First-principles data

Compound	Space group	Case	Theory	Remark	Result
orthorhombic HfNbC	Fmmm, no. 69	-	r2SCAN-L	-	theoretical band gap 0.00 eV
tetragonal TaZrCrRu	P4mm, no. 99	-	MACE-MPA-0 (machine-learned potential)	-	shear modulus (Hill average) 81.79 GPa; Young's modulus (Hill average) 214.3 GPa; elastic constant C11 361.8 GPa; elastic constant C12 110.9 GPa; elastic constant C13 109.5 GPa; elastic constant C33 311.2 GPa
orthorhombic SrGeO2	Pmmn, no. 59	-	r²SCAN	-	hole mass (harmonic mean over directions) 3.168 m_e
1T-silicon ditelluride	-	-2% [11-20] uniaxial strain	optB88-vdW	without LO-TO splitting	top optical phonon 286 cm-1
monoclinic KZrAsO5	C2/c, no. 15	-	r²SCAN	-	density 4.060 g/cm³; mean distance to the nearest neighbour 1.873 Å; lattice constant a 7.173 Å; lattice constant b 9.436 Å; lattice constant c 7.625 Å; β of the conventional cell 115.3 °
orthorhombic Ti2Si	Immm, no. 71	-	PET-OMAD-S (machine-learned potential)	doubtful: it relaxed to a cell whose proportions differ from the given one's by over 8%	volume 15.0 Å³/atom
tetragonal Ag2InGaTe4	I-4, no. 82	pressurized to 8 GPa	PBEsol+U	-	volume 27.7 Å³/atom
hexagonal CaRhP	P6_3/mmc, no. 194	-	HSE06	-	theoretical band gap 0.00 eV